When an O atom (bonded to 3 In; 2.65 Å from the defect) at an O vacancy holding two H (charge 0; as two H on metals; the missing O was bonded to 1 In and 3 Zn; nearest metals In at 2.0 Å, Zn at 2.1 Å, Zn at 2.1 Å, Zn at 2.3 Å and In at 3.3 Å) in amorphous In-Zn oxide (In:Zn = 1:3) is calculated with r2SCAN meta-GGA (remark: not checked against measurements; a learned potential made the glass; with the core hole its sign may differ), the initial-state O 1s core-level binding energy shift relative to the O average in the defect-free film is -0.74 eV and the O 1s BE shift (initial state only, same atom, defective minus pristine) is 0.06 eV.
We ran r2SCAN meta-GGA on an O atom (bonded to 2 Ga and 1 Zn; 3.98 Å from the defect) at interstitial H (charge +1; as a hydroxyl; nearest metals Ga at 2.4 Å, Ga at 2.5 Å, Zn at 2.8 Å, Zn at 2.8 Å and Ga at 3.0 Å) in a-GaZnO (Ga:Zn = 1:1) (remark: not checked against measurements; a learned potential made the glass; without the cell's charged background, about 0.2 eV higher per unit of positive charge; with the core hole its sign may differ) and found that its initial-state O 1s core-level binding energy shift relative to the O average in the defect-free film is 0.08 eV and its O 1s BE shift (initial state only, same atom, defective minus pristine) is 0.05 eV.
When an O atom (bonded to 1 In, 1 Ga and 2 Zn; to 1 Ga and 2 Zn without the defect; 2.86 Å from the defect) at an O vacancy (charge +2; the missing O was bonded to 1 In, 1 Ga and 2 Zn; nearest metals Zn at 1.5 Å, Ga at 2.3 Å, In at 2.4 Å, Ga at 3.2 Å and Zn at 3.3 Å) in underdense amorphous InGaZnO₄ of density 5.53 g/cm³ is calculated with r2SCAN meta-GGA (remark: not checked against measurements; a learned potential made the glass; without the cell's charged background, about 0.2 eV higher per unit of positive charge; with the core hole its sign may differ), the initial-state O 1s core-level binding energy shift relative to the O average in the defect-free film is -0.06 eV and the O 1s BE shift (initial state only, same atom, defective minus pristine) is 0.12 eV.
When an O atom (bonded to 1 Ga and 3 Zn; 2.60 Å from the defect) at interstitial H (charge -1; as H on metal; nearest metals Zn at 1.6 Å, Zn at 1.7 Å, Zn at 2.0 Å, Zn at 2.7 Å and Zn at 3.4 Å) in a-GaZnO (Ga:Zn = 1:2) is calculated with r2SCAN meta-GGA (remark: not checked against measurements; a learned potential made the glass; usually not the lowest form at this charge; without the cell's charged background, about 0.2 eV higher per unit of positive charge; with the core hole its sign may differ), the initial-state O 1s core-level binding energy shift relative to the O average in the defect-free film is 0.14 eV and the O 1s BE shift (initial state only, same atom, defective minus pristine) is -0.55 eV.
When an O atom (bonded to 1 In and 2 Zn; 2.72 Å from the defect) at interstitial H (charge -1; as H on metal; nearest metals Zn at 1.6 Å, Zn at 1.7 Å, In at 3.3 Å, Zn at 3.5 Å and In at 3.6 Å) in a-InZnO (In:Zn = 1:1) is calculated with r2SCAN meta-GGA (remark: not checked against measurements; a learned potential made the glass; usually not the lowest form at this charge; without the cell's charged background, about 0.2 eV higher per unit of positive charge; with the core hole its sign may differ), the initial-state O 1s core-level binding energy shift relative to the O average in the defect-free film is -0.58 eV and the O 1s BE shift (initial state only, same atom, defective minus pristine) is -0.27 eV.
We ran r2SCAN meta-GGA on an O atom (neighbours In at 2.15 Å (which has 5 O), In at 2.23 Å (5 O), In at 2.29 Å (6 O), In at 2.33 Å (5 O)) in a-In–Ga–Zn–O with cation ratio In:Ga:Zn = 10:1:1 (quenched sample no. 6, free of defects) (remark: not checked against measurements; a learned potential made the glass) and found that its initial-state O 1s core-level binding energy shift relative to the O average in the defect-free film is 0.34 eV.
We ran r2SCAN meta-GGA on an O atom (bonded to 3 Ga; 2.09 Å from the defect) at an O vacancy holding one H (charge -1; as H on metal; the missing O was bonded to 3 Ga; nearest metals Ga at 1.4 Å, Ga at 1.7 Å, Ga at 2.1 Å, Ga at 3.1 Å and Ga at 3.5 Å) in a-Ga₂O₃ (remark: not checked against measurements; a learned potential made the glass; metals trap two of the electrons; without the cell's charged background, about 0.2 eV higher per unit of positive charge; with the core hole its sign may differ) and found that its initial-state O 1s core-level binding energy shift relative to the O average in the defect-free film is -0.29 eV and its O 1s BE shift (initial state only, same atom, defective minus pristine) is 0.27 eV.
When an O atom (bonded to 3 Ga; 2.75 Å from the defect) at interstitial H (charge -1; as a hydroxyl; nearest metals Ga at 2.3 Å, Ga at 2.5 Å, Ga at 2.6 Å, Ga at 2.7 Å and Ga at 2.9 Å) in a-InGaO (In:Ga = 1:5) is calculated with r2SCAN meta-GGA (remark: not checked against measurements; a learned potential made the glass; metals trap two of the electrons, and in HSE06 such forms are almost never as stable as charge +1; includes a lasting rearrangement of the glass; without the cell's charged background, about 0.2 eV higher per unit of positive charge; with the core hole its sign may differ), the initial-state O 1s core-level binding energy shift relative to the O average in the defect-free film is -0.35 eV and the O 1s BE shift (initial state only, same atom, defective minus pristine) is -0.38 eV.
We ran r2SCAN meta-GGA on an O atom (bonded to 3 Ga; 2.62 Å from the defect) at an O vacancy holding one H (charge -1; as H on metal; the missing O was bonded to 1 In, 1 Ga and 1 Zn; nearest metals Ga at 1.6 Å, Zn at 1.7 Å, In at 2.5 Å, Zn at 3.2 Å and Ga at 3.2 Å) in amorphous In-Ga-Zn oxide (In:Ga:Zn = 1:2:1) (remark: not checked against measurements; a learned potential made the glass; metals trap two of the electrons, and in HSE06 such forms are almost never as stable as charge +1; without the cell's charged background, about 0.2 eV higher per unit of positive charge; with the core hole its sign may differ) and found that its initial-state O 1s core-level binding energy shift relative to the O average in the defect-free film is 0.21 eV and its O 1s BE shift (initial state only, same atom, defective minus pristine) is -0.48 eV.
When an O atom (bonded to 1 In and 2 Ga; 2.38 Å from the defect) at interstitial H (charge -1; as H on metal; nearest metals Ga at 1.8 Å, In at 1.9 Å, In at 3.0 Å, In at 3.6 Å and In at 3.7 Å) in a-InGaO (In:Ga = 1:1) is calculated with r2SCAN meta-GGA (remark: not checked against measurements; a learned potential made the glass; usually not the lowest form at this charge; includes a lasting rearrangement of the glass; without the cell's charged background, about 0.2 eV higher per unit of positive charge; with the core hole its sign may differ), the initial-state O 1s core-level binding energy shift relative to the O average in the defect-free film is 0.06 eV and the O 1s BE shift (initial state only, same atom, defective minus pristine) is -0.06 eV.
When an O atom (bonded to 2 In and 2 Ga; 2.48 Å from the defect) at an O vacancy holding one H (charge +1; as H on metal; the missing O was bonded to 3 In and 1 Ga; nearest metals In at 2.1 Å, In at 2.3 Å, In at 2.3 Å, Ga at 2.4 Å and Ga at 3.7 Å) in a-In–Ga–Zn–O with cation ratio In:Ga:Zn = 3:2:1 is calculated with r2SCAN meta-GGA (remark: not checked against measurements; a learned potential made the glass; without the cell's charged background, about 0.2 eV higher per unit of positive charge; with the core hole its sign may differ), the initial-state O 1s core-level binding energy shift relative to the O average in the defect-free film is 0.75 eV and the O 1s BE shift (initial state only, same atom, defective minus pristine) is 0.42 eV.
When an O atom (bonded to 3 In and 2 Zn; 3.73 Å from the defect) at interstitial H (charge +1; as a hydroxyl; nearest metals Zn at 2.3 Å, In at 2.7 Å, Zn at 2.8 Å, In at 2.9 Å and Zn at 3.0 Å) in a-InZnO (In:Zn = 1:2) is calculated with r2SCAN meta-GGA (remark: not checked against measurements; a learned potential made the glass; includes a lasting rearrangement of the glass; without the cell's charged background, about 0.2 eV higher per unit of positive charge; with the core hole its sign may differ), the initial-state O 1s core-level binding energy shift relative to the O average in the defect-free film is -0.14 eV and the O 1s BE shift (initial state only, same atom, defective minus pristine) is -0.05 eV.
We ran r2SCAN meta-GGA on an O atom (bonded to 3 In and 1 Ga; 3.22 Å from the defect) at an O vacancy (charge 0; the missing O was bonded to 3 In and 1 Ga; nearest metals In at 2.0 Å, In at 2.1 Å, In at 2.1 Å, Ga at 2.3 Å and Ga at 4.0 Å) in a-InGaO (In:Ga = 2:1) (remark: not checked against measurements; a learned potential made the glass; it may ionize in a larger cell; with the core hole its sign may differ) and found that its initial-state O 1s core-level binding energy shift relative to the O average in the defect-free film is 0.24 eV and its O 1s BE shift (initial state only, same atom, defective minus pristine) is 0.13 eV.
When an O atom (of a hydroxyl; neighbours In at 2.20 Å (which has 6 O), In at 2.24 Å (5 O), In at 2.26 Å (5 O); H at 0.980 Å; 0.98 Å from the defect) at interstitial H (charge +1; as a hydroxyl; nearest metals Zn at 2.5 Å, Ga at 2.6 Å, In at 2.6 Å, In at 2.7 Å and In at 2.7 Å) in a-In–Ga–Zn–O with cation ratio In:Ga:Zn = 2:3:1 is calculated with r2SCAN meta-GGA (remark: not checked against measurements; a learned potential made the glass; without the cell's charged background, about 0.2 eV higher per unit of positive charge; with the core hole its sign may differ), the initial-state O 1s core-level binding energy shift relative to the O average in the defect-free film is 0.83 eV and the O 1s BE shift (initial state only, same atom, defective minus pristine) is 1.55 eV.
When an O atom (bonded to 4 Zn; 3.47 Å from the defect) at an O vacancy (charge +2; the missing O was bonded to 1 In and 3 Zn; nearest metals Zn at 1.7 Å, Zn at 1.9 Å, Zn at 2.5 Å, In at 2.7 Å and Zn at 3.3 Å) in amorphous In-Zn oxide (In:Zn = 1:5) is calculated with r2SCAN meta-GGA (remark: not checked against measurements; a learned potential made the glass; includes a lasting rearrangement of the glass; without the cell's charged background, about 0.2 eV higher per unit of positive charge; with the core hole its sign may differ), the initial-state O 1s core-level binding energy shift relative to the O average in the defect-free film is 0.46 eV and the O 1s BE shift (initial state only, same atom, defective minus pristine) is 0.29 eV.
When an O atom (bonded to 3 In and 1 Zn; 3.00 Å from the defect) at interstitial H (charge +1; as a hydroxyl; nearest metals Zn at 2.4 Å, In at 2.6 Å, In at 2.8 Å, In at 2.8 Å and In at 3.4 Å) in a-InZnO (In:Zn = 2:1) is calculated with r2SCAN meta-GGA (remark: not checked against measurements; a learned potential made the glass; includes a lasting rearrangement of the glass; without the cell's charged background, about 0.2 eV higher per unit of positive charge; with the core hole its sign may differ), the initial-state O 1s core-level binding energy shift relative to the O average in the defect-free film is 0.56 eV and the O 1s BE shift (initial state only, same atom, defective minus pristine) is 0.09 eV.
We ran r2SCAN meta-GGA on an O atom (bonded to 2 Ga and 1 Zn; 3.11 Å from the defect) at an O vacancy (charge 0; the missing O was bonded to 3 Ga and 1 Zn; nearest metals Ga at 1.4 Å, Ga at 1.8 Å, Ga at 2.4 Å, Zn at 2.5 Å and Ga at 3.7 Å) in amorphous In-Ga-Zn oxide (In:Ga:Zn = 1:4:1) (remark: not checked against measurements; a learned potential made the glass; with the core hole its sign may differ) and found that its initial-state O 1s core-level binding energy shift relative to the O average in the defect-free film is -0.84 eV and its O 1s BE shift (initial state only, same atom, defective minus pristine) is -0.02 eV.
When an O atom (bonded to 3 In and 1 Zn; 3.00 Å from the defect) at interstitial H (charge +1; as a hydroxyl; nearest metals Zn at 2.5 Å, In at 2.6 Å, In at 2.7 Å, Zn at 2.9 Å and In at 3.1 Å) in amorphous In-Ga-Zn oxide (In:Ga:Zn = 2:1:2) is calculated with r2SCAN meta-GGA (remark: not checked against measurements; a learned potential made the glass; without the cell's charged background, about 0.2 eV higher per unit of positive charge; with the core hole its sign may differ), the initial-state O 1s core-level binding energy shift relative to the O average in the defect-free film is -0.16 eV and the O 1s BE shift (initial state only, same atom, defective minus pristine) is 0.00 eV.
We ran r2SCAN meta-GGA on an O atom (bonded to 3 In and 1 Ga; 3.14 Å from the defect) at an O vacancy holding one H (charge -1; as H on metal; the missing O was bonded to 4 In; nearest metals In at 2.2 Å, In at 2.3 Å, In at 2.5 Å, In at 2.6 Å and Ga at 3.5 Å) in a-In–Ga–Zn–O with cation ratio In:Ga:Zn = 3:1:1 (remark: not checked against measurements; a learned potential made the glass; it may ionize in a larger cell; metals trap two of the electrons, and in HSE06 such forms are almost never as stable as charge +1; without the cell's charged background, about 0.2 eV higher per unit of positive charge; with the core hole its sign may differ) and found that its initial-state O 1s core-level binding energy shift relative to the O average in the defect-free film is 0.18 eV and its O 1s BE shift (initial state only, same atom, defective minus pristine) is 0.03 eV.
We ran r2SCAN meta-GGA on an O atom (bonded to 1 In, 1 Ga and 2 Zn; 3.47 Å from the defect) (the lower in shift of 2 such) at an O vacancy with one H 3.6 Å away (charge -1; as H on metal; the missing O was bonded to 4 Zn; the metals nearest to the vacant site are Zn at 1.6 Å, In at 1.6 Å, Zn at 1.9 Å, Zn at 3.3 Å and Zn at 3.5 Å) in a-In–Ga–Zn–O with cation ratio In:Ga:Zn = 1:3:6 (remark: not checked against measurements; a learned potential made the glass; metals trap two of the electrons, and in HSE06 such forms are almost never as stable as charge +1; without the cell's charged background, about 0.2 eV higher per unit of positive charge; with the core hole its sign may differ) and found that its initial-state O 1s core-level binding energy shift relative to the O average in the defect-free film is 0.23 eV and its O 1s BE shift (initial state only, same atom, defective minus pristine) is 0.12 eV.
We ran r2SCAN meta-GGA on an O atom (bonded to 2 Ga and 1 Zn; to 2 Ga and 2 Zn without the defect; 2.45 Å from the defect) at an O vacancy holding two H (charge +2; as one H on metal and a hydroxyl; the missing O was bonded to 1 In, 2 Ga and 1 Zn; nearest metals Ga at 1.7 Å, Zn at 2.0 Å, In at 2.2 Å, Ga at 2.9 Å and In at 3.8 Å) in a-In–Ga–Zn–O with cation ratio In:Ga:Zn = 2:1:1 (remark: not checked against measurements; a learned potential made the glass; without the cell's charged background, about 0.2 eV higher per unit of positive charge; with the core hole its sign may differ) and found that its initial-state O 1s core-level binding energy shift relative to the O average in the defect-free film is 0.47 eV and its O 1s BE shift (initial state only, same atom, defective minus pristine) is 0.16 eV.
We ran r2SCAN meta-GGA on an O atom (bonded to 2 In and 2 Zn; to 2 In and 1 Zn without the defect; 2.64 Å from the defect) at an O vacancy holding two H (charge 0; as two H on metals; the missing O was bonded to 4 In; nearest metals In at 2.2 Å, In at 2.3 Å, In at 2.4 Å, In at 2.8 Å and Zn at 3.0 Å) in a-In–Ga–Zn–O with cation ratio In:Ga:Zn = 2:1:3 (remark: not checked against measurements; a learned potential made the glass; with the core hole its sign may differ) and found that its initial-state O 1s core-level binding energy shift relative to the O average in the defect-free film is -0.06 eV and its O 1s BE shift (initial state only, same atom, defective minus pristine) is 0.39 eV.
We ran r2SCAN meta-GGA on an O atom (bonded to 2 In, 1 Ga and 1 Zn; 3.85 Å from the defect) at an O vacancy holding one H (charge -1; as H on metal; the missing O was bonded to 4 In; nearest metals In at 1.5 Å, In at 2.1 Å, In at 2.2 Å, In at 2.5 Å and Zn at 3.7 Å) in a-In–Ga–Zn–O with cation ratio In:Ga:Zn = 5:1:6 (remark: not checked against measurements; a learned potential made the glass; it may ionize in a larger cell; metals trap two of the electrons, and in HSE06 such forms are almost never as stable as charge +1; without the cell's charged background, about 0.2 eV higher per unit of positive charge; with the core hole its sign may differ) and found that its initial-state O 1s core-level binding energy shift relative to the O average in the defect-free film is 0.68 eV and its O 1s BE shift (initial state only, same atom, defective minus pristine) is 0.07 eV.
When an O atom (neighbours Ga at 1.91 Å (which has 4 O), Ga at 2.03 Å (5 O), In at 2.31 Å (6 O), In at 2.34 Å (5 O); 2.53 Å from the defect) at an O vacancy holding one H (charge +1; as H on metal; the missing O was bonded to 3 In and 1 Ga; nearest metals In at 2.0 Å, In at 2.1 Å, Ga at 2.1 Å, In at 2.7 Å and Ga at 3.7 Å) in a-InGaO (In:Ga = 3:1) is calculated with r2SCAN meta-GGA (remark: not checked against measurements; a learned potential made the glass; without the cell's charged background, about 0.2 eV higher per unit of positive charge; with the core hole its sign may differ), the initial-state O 1s core-level binding energy shift relative to the O average in the defect-free film is 0.62 eV and the O 1s BE shift (initial state only, same atom, defective minus pristine) is 0.41 eV.